Computed values

| crystal | symmetry | case | functional | remark | result |
|---|---|---|---|---|---|
| Pd<sub>3</sub>In<sub>2</sub>Sn<sub>3</sub> | R-3m, #166 | - | PBEsol+DMFT | - | largest screened d-shell local moment in the paramagnetic phase 0.007 Bohr magnetons; instantaneous d-shell moment (maximum over sites) 0.657 Bohr magnetons; m*/m<sub>band</sub> 1.008 |
| Mn<sub>6</sub>FeAlO<sub>2</sub> | Fm-3m, #225 | - | PBEsol+DMFT | - | largest screened d-shell local moment in the paramagnetic phase 3.223 Bohr magnetons; instantaneous d-shell moment (maximum over sites) 3.466 Bohr magnetons |
| BaLa<sub>2</sub>Fe | R-3m, #166 | - | PBEsol+DMFT | - | largest screened d-shell local moment in the paramagnetic phase 0.482 Bohr magnetons; instantaneous d-shell moment (maximum over sites) 1.779 Bohr magnetons; m*/m<sub>band</sub> 1.241 |
| Sr<sub>3</sub>TiFe<sub>2</sub>O<sub>9</sub> | P4/mmm, #123 | - | PBEsol+DMFT | - | largest screened d-shell local moment in the paramagnetic phase 3.742 Bohr magnetons; instantaneous d-shell moment (maximum over sites) 3.904 Bohr magnetons |
| MoGa | I4<sub>1</sub>/amd, #141 | - | PBEsol+DMFT | - | largest screened d-shell local moment in the paramagnetic phase 0.155 Bohr magnetons; instantaneous d-shell moment (maximum over sites) 1.790 Bohr magnetons; m*/m<sub>band</sub> 1.167 |
| PdCN<sub>2</sub> | Cmcm, #63 | in the NiCN<sub>2</sub> lattice | PBEsol+DMFT | - | largest screened d-shell local moment in the paramagnetic phase 0.070 Bohr magnetons; instantaneous d-shell moment (maximum over sites) 1.036 Bohr magnetons; m*/m<sub>band</sub> 1.110 |
| CrPt<sub>7</sub> | I4/mmm, #139 | +1.5% uniaxial strain parallel to [001] | PBEsol+DMFT | - | largest screened d-shell local moment in the paramagnetic phase 3.392 Bohr magnetons; instantaneous d-shell moment (maximum over sites) 3.661 Bohr magnetons |
| Pd<sub>2</sub>SSe | P-4m2, #115 | - | PBEsol+DMFT | - | largest screened d-shell local moment in the paramagnetic phase 0.011 Bohr magnetons; instantaneous d-shell moment (maximum over sites) 0.830 Bohr magnetons; m*/m<sub>band</sub> 1.062 |
| ZrTaNi2Si4 | P4mm | - | PBEsol+DMFT | - | largest screened d-shell local moment in the paramagnetic phase 0.131 Bohr magnetons; instantaneous d-shell moment (maximum over sites) 0.988 Bohr magnetons; m*/m<sub>band</sub> 1.193 |
| HfMoSn2Se8 | C2/m | - | PBEsol+DMFT | - | largest screened d-shell local moment in the paramagnetic phase 1.293 Bohr magnetons; instantaneous d-shell moment (maximum over sites) 2.149 Bohr magnetons; m*/m<sub>band</sub> 1.920 |
| FeCo<sub>5</sub>Pd | R3m, #160 | -0.8% uniaxial strain parallel to [11-20] | PBEsol+DMFT | - | largest screened d-shell local moment in the paramagnetic phase 1.597 Bohr magnetons; instantaneous d-shell moment (maximum over sites) 2.305 Bohr magnetons; m*/m<sub>band</sub> 2.526 |
| MnAu<sub>5</sub>Sb | P4/mmm, #123 | - | PBEsol+DMFT | - | largest screened d-shell local moment in the paramagnetic phase 3.980 Bohr magnetons; instantaneous d-shell moment (maximum over sites) 4.056 Bohr magnetons |
| Mn<sub>4</sub>IrRhSi<sub>2</sub> | P-4m2, #115 | - | PBEsol+DMFT | - | largest screened d-shell local moment in the paramagnetic phase 3.002 Bohr magnetons; instantaneous d-shell moment (maximum over sites) 3.271 Bohr magnetons |
| LaCr<sub>2</sub>SiGeC | P4mm, #99 | - | PBEsol+DMFT | - | largest screened d-shell local moment in the paramagnetic phase 1.008 Bohr magnetons; instantaneous d-shell moment (maximum over sites) 2.167 Bohr magnetons; m*/m<sub>band</sub> 2.041 |
| PtCo7 | P-6m2 | - | PBEsol+DMFT | - | largest screened d-shell local moment in the paramagnetic phase 0.883 Bohr magnetons; instantaneous d-shell moment (maximum over sites) 1.660 Bohr magnetons; m*/m<sub>band</sub> 2.181 |
| tetragonal Ir6CrSc | No. 123 | on the lattice of TiCrIr6 | PBEsol+DMFT | - | largest screened d-shell local moment in the paramagnetic phase 0.285 Bohr magnetons; instantaneous d-shell moment (maximum over sites) 2.047 Bohr magnetons; m*/m<sub>band</sub> 1.071 |
| PbVO<sub>3</sub> | Pnma, #62 | in the CaVO<sub>3</sub> lattice | PBEsol+DMFT | - | largest screened d-shell local moment in the paramagnetic phase 0.331 Bohr magnetons; instantaneous d-shell moment (maximum over sites) 1.572 Bohr magnetons; m*/m<sub>band</sub> 1.542 |
| NiTeMoO<sub>6</sub> | P2<sub>1</sub>2<sub>1</sub>2, #18 | - | PBEsol+DMFT | not the ground state | largest screened d-shell local moment in the paramagnetic phase 1.872 Bohr magnetons; instantaneous d-shell moment (maximum over sites) 1.908 Bohr magnetons |
| Co<sub>3</sub>Si | P6<sub>3</sub>/mmc, #194 | - | PBEsol+DMFT | - | largest screened d-shell local moment in the paramagnetic phase 0.271 Bohr magnetons; instantaneous d-shell moment (maximum over sites) 1.435 Bohr magnetons; m*/m<sub>band</sub> 1.529 |
| BaRhSO<sub>6</sub> | P312, #149 | - | PBEsol+DMFT | - | largest screened d-shell local moment in the paramagnetic phase 0.779 Bohr magnetons; instantaneous d-shell moment (maximum over sites) 1.402 Bohr magnetons |
| V<sub>2</sub>CO | P6<sub>3</sub>/mmc, #194 | - | PBEsol+DMFT | - | largest screened d-shell local moment in the paramagnetic phase 0.194 Bohr magnetons; instantaneous d-shell moment (maximum over sites) 1.764 Bohr magnetons; m*/m<sub>band</sub> 1.333 |
| CrPt | Pmma, #51 | -3% (001) biaxial strain | PBEsol+DMFT | - | largest screened d-shell local moment in the paramagnetic phase 1.911 Bohr magnetons; instantaneous d-shell moment (maximum over sites) 2.800 Bohr magnetons; m*/m<sub>band</sub> 3.150 |
| CoIr3 | I4/mmm | on the lattice of CoPt3 | PBEsol+DMFT | - | largest screened d-shell local moment in the paramagnetic phase 0.671 Bohr magnetons; instantaneous d-shell moment (maximum over sites) 1.631 Bohr magnetons; m*/m<sub>band</sub> 1.457 |
| Mn<sub>6</sub>FeGaO<sub>2</sub> | Fm-3m, #225 | - | PBEsol+DMFT | - | largest screened d-shell local moment in the paramagnetic phase 2.664 Bohr magnetons; instantaneous d-shell moment (maximum over sites) 3.100 Bohr magnetons |
| LiMgFeO3 | Imm2 | +1.5% uniaxial strain along [001] | PBEsol+DMFT | - | largest screened d-shell local moment in the paramagnetic phase 4.704 Bohr magnetons; instantaneous d-shell moment (maximum over sites) 4.730 Bohr magnetons |
| MnFe2Sn | P4/mmm | on the lattice of MnFe2Al | PBEsol+DMFT | - | largest screened d-shell local moment in the paramagnetic phase 2.719 Bohr magnetons; instantaneous d-shell moment (maximum over sites) 3.048 Bohr magnetons |
| Ni<sub>4</sub>AuAl<sub>3</sub> | P4/mmm, #123 | - | PBEsol+DMFT | - | largest screened d-shell local moment in the paramagnetic phase 0.065 Bohr magnetons; instantaneous d-shell moment (maximum over sites) 0.946 Bohr magnetons; m*/m<sub>band</sub> 1.234 |
| Cu2MnGeS4 | I-42m | +1% biaxial strain in the (001) plane | PBEsol+DMFT | - | largest screened d-shell local moment in the paramagnetic phase 4.766 Bohr magnetons; instantaneous d-shell moment (maximum over sites) 4.792 Bohr magnetons |
| Ti<sub>4</sub>Mo<sub>3</sub> | Cm, #8 | -1% (010) biaxial strain | PBEsol+DMFT | - | largest screened d-shell local moment in the paramagnetic phase 0.174 Bohr magnetons; instantaneous d-shell moment (maximum over sites) 1.756 Bohr magnetons; m*/m<sub>band</sub> 1.156 |
| MnAu | P4/mmm, #123 | in the MnPd lattice | PBEsol+DMFT | - | largest screened d-shell local moment in the paramagnetic phase 3.546 Bohr magnetons; instantaneous d-shell moment (maximum over sites) 3.682 Bohr magnetons |
| HfCrIr<sub>6</sub> | P4/mmm, #123 | in the HfCrPt<sub>6</sub> lattice | PBEsol+DMFT | - | largest screened d-shell local moment in the paramagnetic phase 0.770 Bohr magnetons; instantaneous d-shell moment (maximum over sites) 2.235 Bohr magnetons; m*/m<sub>band</sub> 1.268 |
| TiCo<sub>6</sub>Al<sub>6</sub> | Immm, #71 | -1% (001) biaxial strain | PBEsol+DMFT | - | largest screened d-shell local moment in the paramagnetic phase 0.403 Bohr magnetons; instantaneous d-shell moment (maximum over sites) 1.680 Bohr magnetons; m*/m<sub>band</sub> 1.542 |